Calculated properties

At the HSE06 hybrid DFT level, a neutral vacant Cd site (site 3 of 3) in Cd₃Zn₃S₄Te₂ in #8 (36 atoms per supercell) shows a calculated largest gap near E_F of 1.689 eV and a calculated E_gap (HOMO-LUMO) of 0.000 eV.

At the LAK level, Li₄HfTi₃Rh₄Pb₄ in #215 shows an optical absorption threshold at 10 per micron of 1.522 eV, a R at 589 nm of 55.88 %, a n(589 nm) of 4.914, a k at 589 nm of 3.094, a n(193 nm) of 1.399 and a k at 193 nm of 2.211.

At the HSE06 hybrid DFT level, Ag₃Ga₂AlS₆ in #82 shows a calculated bandgap energy of 2.57 eV.

According to DFT (PBEsol), neutral Ca on the Pd site (site 2 of 4) in CaMg₂Pd₉ in #123 (24-site supercell, all Δμ = 0 relative to the elemental phases) has a formation energy E_f of -0.51 eV.

According to PET-MAD-S 1.6 (machine-learned potential), Sc₆IrAs₂ in #189 (remark: without LO-TO splitting) has a highest-frequency Γ mode without LO–TO splitting of 285 cm-1.

According to r2SCAN meta-GGA, the (100) surface of YCo2Si2 in I4/mmm (7.7 Å film) has an E_vac − E_F of 4.27 eV.

At the DFT (PBEsol) level, Pd3AuBi2Sb6 in R-3 shows an elastic stiffness coefficient c33 of 120.8 GPa, an elastic stiffness coefficient c44 of 36.96 GPa, a VRH Poisson's ratio of 0.355, a longitudinal wave velocity of the polycrystalline aggregate of 3.703 km s⁻¹, a v_t (polycrystal) of 1.756 km s⁻¹ and an elastic Debye temperature θ_D of 204.9 K.

At the HSE06 hybrid DFT level, Hg on the Al site in Ba₂CaAl₂As₄ in #2 (1-in-8 replacement) shows an energy of substitution of 1.47 eV.

At the BEEF-vdW level, Br substituting for S (site 3 of 8) in NbSn3S8 in P3m1 (1 in 24) shows a density of states within about 0.4 eV of the Fermi energy of 0.323 states/eV per atom.

According to r2SCAN+rVV10, the (101) surface of V4MoMn5 in P4/mmm (11.2 Å film) (remark: doubtful: it includes the strain energy of another functional's geometry) has a specific surface energy of 3.99 J/m².

According to DFT-LDA, the Nb₄Rh(101̄1) surface in #166 (11.4 Å thick) has a density of states within about 0.2 eV of the Fermi energy of 1.059 states/eV per atom.

At the DFT (PBEsol) level, neutral Ge on the Sn site in SnGe₃ in #166 (germanium-rich, 32 atoms/cell) shows a formation energy E_f of 0.12 eV.